[r2SCAN, for the best-conducting or the mean polarisation] parkerite-type Rh₃Bi₂S₂ (remark: above a zero of ε1 at 0.42 eV that is too damped to count): energy of the lowest plasmon for the best-conducting or the mean polarisation = 20.12 eV
[r2SCAN, for the best-conducting or the mean polarisation] tetragonal HoMgSn (I4/mmm) (remark: above a zero of ε1 at 1.46 eV that is too damped to count): energy of the lowest plasmon for the best-conducting or the mean polarisation = 13.74 eV
[PBEsol, for the best-conducting or the mean polarisation] La4In2O (I4/mmm), wavelength: 633, thickness: 10 (remark: above a zero of ε1 at 1.08 eV that is too damped to count): energy of the lowest plasmon for the best-conducting or the mean polarisation = 10.74 eV
[r2SCAN, for the best-conducting or the mean polarisation] tetragonal HgCd₂ (I4/mmm): energy of the lowest plasmon for the best-conducting or the mean polarisation = 7.38 eV
[r2SCAN, for the best-conducting or the mean polarisation] rhombohedral SnAsTe₃ (R3m) (remark: above a zero of ε1 at 0.47 eV that is too damped to count): energy of the lowest plasmon for the best-conducting or the mean polarisation = 16.83 eV
[r2SCAN, for the best-conducting or the mean polarisation] Co2Al (P-3m1) (remark: above a zero of ε1 at 1.01 eV that is too damped to count): energy of the lowest plasmon for the best-conducting or the mean polarisation = 18.00 eV
[r2SCAN, for the best-conducting or the mean polarisation] tetragonal Fe₁₃Co₃ (P4/mmm) (remark: above a zero of ε1 at 2.09 eV that is too damped to count): energy of the lowest plasmon for the best-conducting or the mean polarisation = 7.06 eV
[r2SCAN, for the best-conducting or the mean polarisation] PaZrTc2 (P21/m) (remark: above a zero of ε1 at 0.78 eV that is too damped to count): energy of the lowest plasmon for the best-conducting or the mean polarisation = 12.84 eV